{"formula": "diamond-cubic Ge", "case": "Cr_i center, charge +1, 5 unpaired electrons", "xc": "r2SCAN", "direction-independent on-site spring constant k of chromium [eV/Å²]": 4.0}
{"formula": "wurtzite GaN", "sg": "P6_3mc, hexagonal", "case": "Cr_Ga center, neutral, 3 unpaired electrons", "xc": "r2SCAN", "Cr self-force constant along the softest principal axis [eV/Å²]": 16.5, "Cr self-force constant in the principal direction of intermediate stiffness [eV/Å²]": 16.8, "on-site IFC of Cr (stiffest axis) [eV/Å²]": 20.3}
{"formula": "wurtzite OZn", "sg": "P6_3mc, hexagonal", "case": "Cr_Zn center, charge +2, 2 unpaired electrons", "xc": "PBEsol", "Cr self-force constant along the softest principal axis [eV/Å²]": 24.9, "Cr self-force constant in the principal direction of intermediate stiffness [eV/Å²]": 26.8, "on-site IFC of Cr (stiffest axis) [eV/Å²]": 26.8}